GaN (P63mc), Si substituting for N at an IDB*-type inversion domain boundary on (10-10), charge state -1
functional: r2SCAN
remark: not checked against measurements
segregation energy at the site closest to the fault plane (negative = bound): 0.254 eV
ΔE_seg (most favorable site near the fault, negative = segregation favored): -0.013 eV

gaseous TeF2, name: tellurium difluoride
functional: CCSD(T)//ωB97X-D3(BJ)
remark: not checked against measurements
IP_vert: 9.32 eV
adiabatic IP: 9.23 eV
vertical electron affinity: 0.69 eV
VDE (anion): 3.10 eV

layered hexagonal AlN co-doped with 8.33 cat% Zn and 8.33 cat% Si, held flat, epitaxially strained to the (0001) plane of the wurtzite phase at +2% biaxial strain, single Al40Zn4Si4N48 SQS
functional: PBEsol
remark: not checked against measurements
energy above the wurtzite film: 278.6 meV per formula unit

w-Al0.67Sc0.33N with 18.8% Ge and 6.25% compensating vacancies on the cation sublattice, fully relaxed, single Al20Sc16Ge9N48 SQS, single domain
functional: r2SCAN
remark: not checked against measurements
piezoelectric tensor element e33: 2.48 C/m2
piezoelectric tensor element e31: -0.46 C/m2
piezoelectric tensor element e15: -0.20 C/m2
piezoelectric modulus e31,f of a laterally clamped film: -1.87 C/m2

amorphous mixed oxide of indium, gallium and zinc in the atomic proportions 4:1:1, In atom (bonded to 6 O at 2.11 to 2.30 Å), no defects, quench #2
functional: HSE06 on r2SCAN geometries
remark: such values missed their lab check, which had only other elements; a learned potential made the glass
QCC C_Q for In-115: -149 MHz

vacancy of Zr in free-standing monolayer ZrNCl (β)
functional: dielectric-dependent range-separated hybrid r2SCAN
favoured charge state q for EF in the middle of the gap: 0.00 e
maximum stable defect charge q_max: 2 e
lower end of the range of stable charges: -2 e

W (110), bare, reaction Zr(NMe2)4 → Zr(NMe2)3* + NMe2* (Zr(NMe2)4 = tetrakis(dimethylamido)zirconium) at a full inhibitor layer of butanethiol (bound by BuSH → C4H9* + S* + ½ H2; 2.7 per nm²), 1.48 nm² of surface per supercell
functional: optB88-vdW//r2SCAN+rVV10
remark: not checked against measurements; the inhibitors move aside, over an unknown barrier
energy of the adsorbed products relative to the separated reactants: -0.96 eV

amorphous mixed oxide of indium, gallium and zinc in the atomic proportions 4:2:3, O atom (bonded to 3 In; to 4 In without the defect; 3.56 Å from the defect) at an O vacancy (charge 0; the missing O was bonded to 4 In; nearest metals In at 2.2 Å, In at 2.2 Å, In at 2.4 Å, In at 2.4 Å and In at 3.1 Å)
functional: r2SCAN
remark: not checked against measurements; a learned potential made the glass; with the core hole its sign may differ
initial-state contribution to the O 1s binding energy shift from the average over O atoms in the defect-free film: -0.36 eV
initial-state oxygen 1s core-electron binding energy minus that of the same atom without the defect: -0.29 eV

gas-phase ligand exchange SiHCl3 + Al(N(CH3)2)3 → SiCl3N(CH3)2 + AlH(N(CH3)2)2
functional: transition-state theory with Eckart tunneling on PW6B95-D3(BJ)//ωB97X-D3(BJ)
remark: not checked against measurements; part of the path wasn't followed, so the barrier may be higher; a far lower saddle may exist
log10 rate constant (cm3 molecule-1 s-1, 100 °C, high-P limit): -17.0
log10 rate constant (cm3 molecule-1 s-1, 200 °C, high-P limit): -16.7
log10 rate constant (cm3 molecule-1 s-1, 300 °C, high-P limit): -16.5
log10 rate constant (cm3 molecule-1 s-1, 400 °C, high-P limit): -16.3

diamond cubic Si (Fd-3m), interstitial C next to interstitial F, charge -1, atom: Si with 1 F at 1.67 Å, 1 C at 1.76 Å and 2 Si at 2.31 to 2.32 Å, 1.7 Å from the defect
functional: PBEsol ΔSCF on r2SCAN geometries
remark: such values missed their lab check; one k-point can split like atoms by about 0.3 eV; the frozen core may make Si's shifts 10 to 20% too large
Si 2p core-level shift relative to the perfect crystal: 0.23 eV

an adlayer of CH3CH(CH3)O on Al-terminated γ-TiAl(110), 1.37 nm² cell
functional: r2SCAN+rVV10//rev-vdW-DF2
remark: not checked against measurements; the surface itself rearranges; may be far too high, as forms that rebuild the surface were set aside; the slab's lower magnetic state isn't used
ΔEf per adsorbate at θ = 7.3 nm⁻² (ref. CH4(g), H2O(g), H2(g)): 1.90 eV

monoclinic ZrO2, Sb_{Zr} center, charge 0, spin 1/2, about C1 symmetry, nucleus: O with 3 Zr at 2.16 to 2.28 Å and 1 Sb at 2.23 Å, 2.23 Å from the atom with the most spin
functional: r2SCAN on HSE06 geometries
remark: this charge is never the stable one; in a test radical the isotropic part was over 25% off the all-electron value
¹⁷O isotropic hyperfine coupling constant: -50.3 MHz
anisotropic ¹⁷O hyperfine coupling constant b (A∥ = a + 2b): -13.7 MHz

bare amorphous InGaZnO4 substrate, S atom (bonded to H and C, and to Ga of the surface) of intact adsorbed EtSH, adsorbate coverage of 0.86 per nm²
functional: HSE06 ΔSCF on r2SCAN+rVV10 geometries
remark: its lab check passed, but had no case like this; one small patch, and a learned potential made the glass; at best metastable, as a reacted form is lower
BE(S 2p3/2) relative to E_vac of the surface prior to adsorption (single-line experimental calibration): 169.58 eV

bond-breaking step NH3* → NH2* + H* on chlorine-precovered rhodium (111), 7.0 Cl nm⁻², slab area 1.01 × 10⁻¹⁴ cm² per cell
functional: rev-vdW-DF2
remark: not checked against measurements
energy change of the surface reaction, each species adsorbed on its own: 1.01 eV

reaction Ir(MeCp)(chd)* + O* → Ir(MeCp)* + cyclo[CH(O)CHCH2CH2CHCH]* on Ir(111) precovered with 7.4 O per nm², 1.61 nm² cell, chd: 1,3-cyclohexadiene
functional: harmonic transition-state theory on rev-vdW-DF2
remark: this method missed its lab check on clean surfaces' barriers; an adsorbed state may be short-lived; the path may rise further; only an estimate, as no saddle converged; may be too fast, as any rise to the separated fragments isn't counted
base-10 logarithm of the per-site forward rate constant in s⁻¹ at 200 °C and unit coverages: -1.5
base-10 logarithm of the per-site forward rate constant in s⁻¹ at 300 °C and unit coverages: 1.1
base-10 logarithm of the per-site forward rate constant in s⁻¹ at 400 °C and unit coverages: 2.8

fragmentation of gaseous Ir(O2CH) into Ir⁻ and O2CH upon electron attachment
functional: r2SCAN-D4//ωB97X-D3(BJ)
remark: not checked against measurements; a ground state's spin is unsure
thermochemical onset at 0 K: 1.47 eV